{"formula": "BP", "sg": "F-43m", "case": "Cu interstitial at the (111) coherent twin boundary, rotation-type twin boundary, +1 charge state, with respect to its preferred bulk site on the energetically favored side of the polar interface", "xc": "HSE06 on r²SCAN geometries (VASP)", "remark": "not checked against measurements; uncertain by about 0.005 eV from the potential step across the fault", "site energy at 2.3 Å from the fault center toward the cation face, next to 4 B [eV]": 0.040, "relative energy of the site coordinated by 4 B, 3.0 Å from the fault centre towards the anion-terminated face [eV]": -0.002}
{"formula": "Ag", "sg": "Fm-3m", "case": "zirconium on a silver site at a coherent twin boundary (CTB) on (111), referenced to the corresponding site in the bulk crystal", "xc": "PBEsol on rescaled r²SCAN geometries (VASP)", "remark": "not checked against measurements", "site energy at 0.0 Å from the fault center (hexagonal stacking) [eV]": 0.034, "segregation energy in a cubic-stacked layer 2.4 Å from the fault centre [eV]": -0.001}